Calculated properties

crystal & system & functional & remark & result \\
\hline
gaseous SiOFBr & name: bromofluorooxosilicon & ωB97X-D3(BJ) & - & zero-point energy correction 0.220 eV \\
gaseous NbH3⁻ & quartet, anion of: niobium trihydride & ωB97X-D3(BJ) & - & zero-point energy correction 0.357 eV \\
gaseous MgCl(NHtBu) & name: (tert-butylamido)chloromagnesium & ωB97X-D3(BJ) & - & zero-point energy correction 3.793 eV \\
gaseous WBr & name: tungsten monobromide & ωB97X-D3(BJ) & - & zero-point energy correction 0.017 eV; harmonic wavenumber (ω_e) 268 1/cm \\
gaseous GaCl2(NC4H8)⁺ & doublet, cation of: dichloro(pyrrolidino)gallium & ωB97X-D3(BJ) & - & zero-point energy correction 3.301 eV \\
gaseous Rh(allyl)(CO)⁻ & doublet, anion of: (allyl)(carbonyl)rhodium & ωB97X-D3(BJ) & - & zero-point energy correction 2.092 eV \\
gaseous Mo(NtBu)(OH)2⁺ & doublet, cation of: (tert-butylimido)dihydroxomolybdenum & ωB97X-D3(BJ) & - & zero-point energy correction 4.195 eV \\
gaseous RuO2H⁺ & triplet, rearranged, cation of: hydridodioxoruthenium & ωB97X-D3(BJ) & - & zero-point energy correction 0.433 eV \\
gaseous WO(NH2)⁺ & triplet, cation of: amidooxotungsten & ωB97X-D3(BJ) & a ground state's spin is unsure & zero-point energy correction 0.769 eV; smallest harmonic wavenumber 244 1/cm; largest harmonic wavenumber 3590 1/cm \\
gaseous P(vinyl)2⁺ & singlet, cation of: divinylphosphorus & ωB97X-D3(BJ) & - & zero-point energy correction 2.368 eV \\
gaseous Ru(acac)⁺ & triplet, cation of: (acetylacetonato)ruthenium & ωB97X-D3(BJ) & - & zero-point energy correction 3.088 eV \\
gaseous AlH(OH)2⁻ & doublet, anion of: hydridodihydroxoaluminium & ωB97X-D3(BJ) & the ion is at best metastable & zero-point energy correction 0.878 eV; smallest harmonic wavenumber 128 1/cm; largest harmonic wavenumber 3930 1/cm \\
gaseous IrOI⁺ & doublet, cation of: iodooxoiridium & ωB97X-D3(BJ) & a ground state's spin is unsure & zero-point energy correction 0.086 eV \\
gaseous WCl4Br⁺ & singlet, cation of: bromotetrachlorotungsten & ωB97X-D3(BJ) & - & zero-point energy correction 0.189 eV; smallest harmonic wavenumber 41 1/cm; largest harmonic wavenumber 467 1/cm \\
gaseous La(OH)3 & name: trihydroxolanthanum & ωB97X-D3(BJ) & - & zero-point energy correction 0.996 eV; smallest harmonic wavenumber 37 1/cm; largest harmonic wavenumber 3983 1/cm \\
gaseous Ir(SiH3)⁻ & doublet, anion of: (silyl)iridium & ωB97X-D3(BJ) & - & zero-point energy correction 0.619 eV; smallest harmonic wavenumber 331 1/cm; largest harmonic wavenumber 2047 1/cm \\
gaseous c-C4F7⁻ & singlet, anion of: heptafluorocyclobutyl radical & ωB97X-D3(BJ) & - & zero-point energy correction 1.113 eV \\
gaseous In(OiPr)2 & name: diisopropoxoindium & ωB97X-D3(BJ) & - & zero-point energy correction 5.326 eV \\
gaseous Ni(N2)⁺ & doublet, cation of: (dinitrogen)nickel & ωB97X-D3(BJ) & - & zero-point energy correction 0.202 eV \\
gaseous TeOF2⁺ & doublet, cation of: difluorooxotellurium & ωB97X-D3(BJ) & - & zero-point energy correction 0.179 eV \\
gaseous AlMe(vinyl) & name: methyl(vinyl)aluminium & ωB97X-D3(BJ) & - & zero-point energy correction 2.101 eV \\
gaseous nBuNH2 & name: butylamine & ωB97X-D3(BJ) & - & zero-point energy correction 4.105 eV \\
gaseous ZrCl3Br⁻ & doublet, anion of: bromotrichlorozirconium & ωB97X-D3(BJ) & - & zero-point energy correction 0.104 eV; smallest harmonic wavenumber 49 1/cm; largest harmonic wavenumber 359 1/cm \\
gaseous IrO⁺ & quintet, cation of: iridium monoxide & ωB97X-D3(BJ) & - & zero-point energy correction 0.057 eV; harmonic wavenumber (ω_e) 918 1/cm \\